DFT results

Task: estimate the mBEEF result for the point defect S$_{I}$ in γ-H$_{4}$NI (1 in 8).
Answer: calculated largest energy gap near the Fermi level 2.874 eV and calculated highest occupied to lowest unoccupied eigenvalue gap 1.451 eV

Task: estimate the HISS result for a (100) slab of BaSr$_{8}$Ca$_{4}$ (about 7 Å thick (on the ordered crystal's own axes), with Eu for the outermost Ca).
Answer: calculated E$_{g}$ 0.00 eV

Q: What does HSE06 hybrid DFT give for Ir2CoAl4 in R-3m (remark: doubtful: it includes the strain energy of another functional's geometry)?
A: The formation energy from the elements is -0.80 eV/atom.

Q: What does DFT (PBEsol) give for the (110) surface of La4Ag3Cu in P4/mmm (10.5 Å film)?
A: The E$_{vac}$ − E$_{F}$ is 2.85 eV.

Q: What does HSE06 hybrid DFT give for Mg2Ti3AlS8 in R-3m?
A: The density of states within about 0.4 eV of the Fermi energy is 0.004 states/eV per atom and the largest on-site spin moment is 0.862 μB.

Q: What does r2SCAN meta-GGA give for A15 V$_{3}$Al?
A: The density of states within about 0.4 eV of the Fermi energy is 1.432 states/eV per atom.

Task: estimate the DFT-LDA result for SrBe$_{2}$PAs in I4mm.
Answer: calculated E$_{g}$ (direct) 0.651 eV

Task: estimate the MACE-MPA-0+D3(BJ) (machine-learned potential) result for a sheet of LaI3 in Cmcm (1 layer).
Answer: cleaving energy 0.25 J/m^2

Q: What does PET-OMat-S (machine-learned potential) give for VMo$_{2}$C$_{2}$ in R$\bar{3}$m?
A: The lowest zone-center optical phonon frequency (negative if imaginary) is 107.5 cm^-1.

Task: estimate the HISS result for the (010) surface plane of CuHgInTe$_{3}$ in Cm (8.9 Å film).
Answer: calculated E$_{g}$ (direct) 1.758 eV

Q: What does DFT-LDA give for the point defect Ge$_{i}^{0}$ in Ca$_{3}$In$_{4}$Ge$_{2}$ in P31m (27-atom cell, from the pure elements) (remark: doubtful: it includes the strain energy of another functional's geometry)?
A: The formation energy E$_{f}$ is 1.31 eV.

Task: estimate the r2SCAN+SOC result for the point defect Sb$_{Cd}$ in Cd$_{2}$ZnO$_{3}$ in Imm2 (1 in 10).
Answer: substitutional energy 0.90 eV